Computed values

[optB88-vdW] K₃NaSe₂O₆ (space group P3̄, no. 147): electron effective mass = 1.36 mₑ
[PBE] SrCaTiZrO₆ (space group F4̄3m, no. 216): electron effective mass = 0.61 mₑ
[PBEsol] barium yttrium protactinium oxide Ba₂YPaO₆ (space group Fm3̄m, no. 225), external pressure of 2.5 GPa (remark: doubtful): electron effective mass = 7.69 mₑ
[MS2] TiSiN2O (space group Cc), at 4 GPa (remark: doubtful): electron effective mass = 3.45 mₑ
[r2SCAN] Ge2Bi2SeTe4 (space group Cm) (remark: doubtful): electron effective mass = 0.37 mₑ
[PBEsol] ScGaAlN3 (space group I4mm), -2% biaxial strain in the (001) plane (remark: doubtful): electron effective mass = 0.20 mₑ
[r2SCAN+rVV10] magnesium tin oxide MgSnO₂ (space group P4mm, no. 99): electron effective mass = 0.49 mₑ
[GLLB-SC] yttrium scandium indium nitride YScIn₂N₄ (space group Cm, no. 8), +3% shear, axes [001] and [010]: electron effective mass = 0.19 mₑ
[PBE] Zn₃S₂Se (space group P3m1, no. 156): electron effective mass = 0.14 mₑ
[r2SCAN] vanadium hafnium niobium oxide VHf₂NbO₈ (space group I4̄, no. 82) (remark: doubtful): electron effective mass = 1.59 mₑ
[PBEsol] YScSi₂O₇ (space group C2, no. 5), (100) in-plane biaxial strain of +1.6%: electron effective mass = 1.99 mₑ
[mBJ] zirconium oxide ZrO₂ (space group P4₂/nmc, no. 137), (100) in-plane biaxial strain of -4.5%: electron effective mass = 0.96 mₑ
[PBEsol] SnHfSiO6 (space group P2), +3% uniaxial strain along [010], other dimensions held: electron effective mass = 0.87 mₑ
[r2SCAN] spinel Y2CdS4 (space group Fd-3m), +3% biaxial strain in the (001) plane, other dimensions held: electron effective mass = 0.26 mₑ
[PBEsol] LiLaSn2O6 (space group P4/mmm): electron effective mass = 0.23 mₑ
[optB88-vdW] LiScS2 (space group R3m): electron effective mass = 1.82 mₑ